Calculations on the activated complex in the gas-phase protolytic reaction ZrCl4 + CH3C(O)OH → Zr(CH3C(O)O)Cl3 + HCl (singlet path) with ωB97X-D3(BJ) yield a magnitude of ν_imag of 153 cm-1 and a Σq_Hirshfeld (atoms of reactant 1) of 0.02 e.
Calculations on one Ir interstitial in organosilicate glass (SiCOH) with one CH3 per Si (charge +2, Fermi level at mid-gap, mean over cells' lowest sites) with DD-PBE0 on r2SCAN geometries (remark: not checked against measurements; the glass is a bond-switching model; this method may prefer other sites) yield a solution energy relative to a free iridium atom of 0.83 eV.
Calculations on In diffusion along the coincidence interface of Rh(111) with Ti-terminated TiN(111) (matched at 16:13 surface cells, rotated by 13.9°, TiN strained by -0.4% and -0.4%) with DFT (r2SCAN) (remark: this method missed its lab check; an idealized interface) yield a relative energy of substitutional In, referenced to the most stable In state there of 0.00 eV.
With DFT (r2SCAN), we obtain for an O atom (bonded to 2 In and 2 Zn; 3.65 Å from the defect) at interstitial H (charge +1; as a hydroxyl; nearest metals Zn at 2.5 Å, Zn at 2.5 Å, In at 2.6 Å, Zn at 2.9 Å and Zn at 2.9 Å) in amorphous In-Zn-O with In:Zn = 1:1 (remark: such values missed their lab check; a learned potential made the glass; the sign means little, as η is near 1) a ¹⁷O NMR quadrupolar coupling parameter C_Q of 2.53 MHz and an asymmetry parameter η of the electric field gradient tensor of 0.97.
Calculations on a near-interface Si dangling bond with three C back-bonds at nitrided SiO2 on polar-face 4H-SiC (0.7 Å into the 4H-SiC from interface 1, the Si face, (0001), of 4H-SiC against nitrided SiO2, total charge 0, reaction: Si-H + HF → Si-F + H2) with HSE06 + transition-state theory with a kT/h prefactor (remark: one path at one site in one model; the products have a lower arrangement; not checked against measurements) yield a base-10 logarithm of the reverse rate constant (s⁻¹) including zero-point energy at 125 °C of -20.0 and a base-10 logarithm of the reverse rate constant (s⁻¹) including zero-point energy at 400 °C of -6.3.
With G0W0@r2SCAN + r2SCAN relaxation energies, we obtain for Cu_Si in zircon-type HfSiO4 (remark: less sure for a partly filled d or f shell; an unsure finite-size correction; the host's gap may be too narrow; not converged with the cell's size; not checked against measurements) a (-2/-3) thermodynamic transition level above the valence band edge of 6.47 eV.
Calculations on the N_O–C_N complex in sinoite (Si2N2O) (charge +1, spin 1/2, about C1 symmetry, nucleus: Si with 1 O at 1.64 Å, 2 N at 1.70 to 1.71 Å and 1 C at 2.02 Å, 3.15 Å from the atom with the most spin) with hybrid DFT (HSE06) yield a spin-up minus spin-down electron count in the atom's Voronoi cell of 0.056 electrons, a s-projected spin magnetization within the atom's PAW sphere of 0.008 electrons, a N_p↑ − N_p↓ in the atom's PAW sphere of 0.025 electrons and a N_d↑ − N_d↓ in the atom's PAW sphere of 0.009 electrons.
Calculations on the short-circuited Mo(110)/Pca2_1-ZrO2(001)/Mo(110) heterostructure (8 cation planes thick, bcc Mo strained to fit the film, abrupt single-domain model, polarization counted from cubic fluorite, with 1/2 O removed and 1/2 F added for each outermost cation at its top interface, polarized away from the top interface) with LDA on r2SCAN+rVV10 geometries (remark: not checked against measurements; includes any change in the interface's reconstruction) yield an energy change from the stoichiometric interface (relative to O2 and F2 at 0 K, uncorrected) of 0.57 eV per O replaced.
With PBEsol on HSE06 geometries, we obtain for La on Hf's site next to interstitial Li in monoclinic HfO2 in P21/c (charge +1, spin 1/2, about C1 symmetry) a total spin population on the Hf atoms of -0.02 electrons, a total spin population on the La atoms of 0.02 electrons, a total spin population on the Li atoms of 0.00 electrons and a total spin population on the O atoms of 1.01 electrons.
Calculations on Nb adatom at a close-packed Al(100) step with r2SCAN+rVV10 (remark: this method missed its lab check on metal adatoms; the adatom is metastable, as it's lower once it enters or rearranges the surface; functionals disagree on its spin) yield an adatom adsorption energy at the lower step edge, referenced to the isolated atom (negative if bound) of -4.932 eV.
Calculations on 2H-MoS2 (P63/mmc) with Sn on 4.17% of the Mo sites (7.7×10²⁰ cm⁻³) (bulk layered crystal, periodic array of neutral dopants, at the undoped r2SCAN+rVV10 lattice, site symmetry mm2, no spin-orbit coupling) with HSE06 on r2SCAN+rVV10 geometries (remark: not checked against measurements; another form is close in energy, and other methods may prefer it; the valence band edge is ill-defined) yield a calculated majority-spin in-gap impurity band centroid above the valence band edge of 1.31 eV, a calculated lower edge of the majority-spin in-gap impurity band relative to the VBM of 1.03 eV, a calculated energy above E_v of the top of the majority-spin impurity band in the band gap of 1.42 eV, a majority-spin in-gap impurity band (IB) filling factor of 0.0 %, a percentage tin character of the dopant-induced in-gap band in the majority spin channel of 0.0 % and a weight on the first coordination shell of Sn of the majority-spin impurity band (IB) within the bandgap of 3 %.
With rev-vdW-DF2, we obtain for the band of the Si-O stretch of OH bonded to Mg and Si (3 modes per cell) at the reacting site after the step Mg-O-H* + HfCl4 → Mg-O-HfCl3* + HCl (earlier: MgCp2 binds at O-H and loses Cp as CpH, then H2O replaces the grafted group's Cp with OH, releasing CpH) on OH-terminated α-cristobalite SiO2(101) with 4.9 single Si-OH groups per nm² (1.6 nm² cell) (remark: not checked against measurements; the product may have lower forms) an infrared intensity per cell for polarization perpendicular to the surface of 200 km/mol.
With HSE06 on r2SCAN geometries, we obtain for an O atom (bonded to 2 In and 1 Ga; 3.58 Å from the defect) at an O vacancy holding one H (charge +1; as H on metal; the missing O was bonded to 4 In; nearest metals In at 1.9 Å, In at 2.3 Å, In at 2.6 Å, In at 2.8 Å and In at 3.3 Å) in amorphous In-Ga-O with In:Ga = 3:1 (remark: such values missed their lab check; a learned potential made the glass) a ¹⁷O NMR quadrupolar coupling parameter C_Q of 5.80 MHz.
Calculations on a Ga atom (bonded to 4 O; 3.28 Å from the defect) at interstitial H (charge +1; as a hydroxyl; nearest metals In at 2.5 Å, In at 2.6 Å, In at 2.8 Å, In at 2.9 Å and Ga at 3.1 Å) in amorphous In-Ga-Zn oxide (In:Ga:Zn = 2:3:1) with DFT (r2SCAN) (remark: not checked against measurements; a learned potential made the glass; without the cell's charged background, about 0.2 eV higher per unit of positive charge; with the core hole its sign may differ) yield a Ga 1s BE shift (initial state only) vs. mean Ga BE of the defect-free film of 0.38 eV and an initial-state gallium 1s core-electron binding energy minus that of the same atom without the defect of 0.07 eV.
With r2SCAN on HSE06 geometries, we obtain for Fe_La in A-type La2O3 (charge +3, spin 2, about C1 symmetry, nucleus: O with 1 Fe at 1.71 Å and 3 La at 2.63 to 2.87 Å, 1.71 Å from the atom with the most spin) (remark: this charge is never the stable one; a lower, rearranged state exists) an e²qQ/h for ¹⁷O of -5.26 MHz and a spin-up minus spin-down electron count in the atom's Voronoi cell of 0.204 electrons.
Calculations on the reaction B(CH3)3(g) → B(CH3)2* + CH3* (dissociative adsorption) at neighbouring atoms of two dimers in one row (bare Si and bare Si) on otherwise H-covered Si(001)-2×1 (2.36 nm² cell) with r2SCAN+rVV10 yield a d(B-Si) of the new bond, product of 2.02 Å and a d(C-Si) of the new bond, product of 1.89 Å.